First-principles data

zinc-blende gallium antimonide [F4̄3m, no. 216], Si_Sb-V_Sb, in the q = 0 charge state / r2SCAN (remark: such values missed their lab check, which had only other elements; one k-point can split like atoms by about 0.3 eV) / Sb 3d binding-energy shift from the defect-free crystal in the initial-state approximation (average of 2 atoms 5.7 Å from the defect center): -0.07 eV / ΔEB(Ga 2p) w.r.t. perfect bulk (initial-state approx., 1 atom, 6.4 Å from defect center): -0.17 eV / ΔEB(Sb 3d) w.r.t. perfect bulk (initial-state approx., 1 atom, 6.4 Å from defect center): -0.07 eV / ΔEB(Sb 3d) w.r.t. perfect bulk (initial-state approx., 1 atom, 6.5 Å from defect center): -0.08 eV